First-principles data

TbS (Fm-3m, No. 225); PBE; formation energy from the elements -2.02 eV per atom
IrMoO4 (P-421m); PBE; formation energy from the elements -1.31 eV per atom
LaTiF7 (Pmmn, No. 59); r2SCAN+rVV10; formation energy from the elements -4.04 eV per atom
CaAu2Ge2 (I4/mmm, No. 139); r2SCAN; formation energy from the elements -0.46 eV per atom